Simulation summary

r²SCAN run on Y3Pd4Al2 (C2/m) finished: mean atoms-in-molecules (AIM) charge on Y = 1.69 e, mean atoms-in-molecules (AIM) charge on Pd = -1.86 e, mean atoms-in-molecules (AIM) charge on Al = 1.17 e
r2SCAN+rVV10 run on OsAgRbCl6 (No. 1) finished: mean atoms-in-molecules (AIM) charge on Rb = 0.88 e, mean atoms-in-molecules (AIM) charge on Ag = 0.62 e, mean atoms-in-molecules (AIM) charge on Os = 1.52 e, mean atoms-in-molecules (AIM) charge on Cl = -0.50 e
r²SCAN run on Co8TiSc3 (No. 160) finished: mean atoms-in-molecules (AIM) charge on Sc = 1.47 e, mean atoms-in-molecules (AIM) charge on Ti = 1.28 e, mean atoms-in-molecules (AIM) charge on Co = -0.71 e
r2SCAN+rVV10 run on C10H10BiN11 (No. 36) finished: mean atoms-in-molecules (AIM) charge on Bi = 1.88 e, mean atoms-in-molecules (AIM) charge on C = 0.20 e, mean atoms-in-molecules (AIM) charge on N = -0.43 e, mean atoms-in-molecules (AIM) charge on H = 0.09 e